Calculated properties

| Formula | Space group | Case | Method | Result |
|---|---|---|---|---|
| Sc4Au2AgGa | R-3m, No. 166 | - | PET-OMat-S (machine-learned potential) | elastic constant C44 28.59 GPa; Poisson's ratio (Hill average) 0.336; longitudinal speed of sound in a polycrystal 4.118 km/s; transverse speed of sound in a polycrystal 2.048 km/s; elastic Debye temperature 253.1 K |
| GaAlSSe2 | Cc, No. 9 | (010) facet, 17.2 Å thick film | HSE12s+SOC | calculated band gap 3.01 eV |